At the PBE+D3(BJ) level, BiSe in P21/c shows a formation enthalpy of -0.19 eV/atom. Experimentally, BiSe (P-3m1) has a formation enthalpy of -46.1 kJ/mol (298.15 K). At the MACE-MPA-0 (machine-learned potential) level, Al2BiLaO6 in Imm2, orthorhombic (remark: without LO-TO splitting) shows a highest Γ-point phonon frequency of 701 cm^-1. According to PBE, PdCo7Fe2 in P3m1, trigonal has a magnetization M of 1.66 Bohr magnetons per atom. At the PW91 level, AlBN2 in Cm (+1% biaxial strain in the (001) plane) shows an E_strained − E_unstrained of 2.873 meV/atom and a mean in-plane stress σ∥ (positive = tensile) of 5.037 GPa. According to PET-OMat-S (machine-learned potential), Pt6ZnSn in P4/mmm (+1.2% uniaxial strain along [001]) has a volume of 16.0 Å^3/atom. According to PBEsol, Cu2ZnHfS4 in I-4 (-1% uniaxial strain along [110]) has an electron effective mass m* of 0.56 m_e. According to PBEsol, MgGaInO4 in R3m, rhombohedral has a cell length a of 3.345 angstrom, a c of 25.30 angstrom, a ρ of 5.542 g cm⁻³, an average nearest-neighbour interatomic distance of 1.988 angstrom, a distance from gallium to the closest atom in its first coordination shell of 1.928 angstrom and a first-shell Ga bond distance (max.) of 1.958 angstrom. According to MACE-MPA-0 (machine-learned potential), Mn6PbGeC2 in P4/mmm has a single-crystal elastic constant C44 of 56.12 GPa.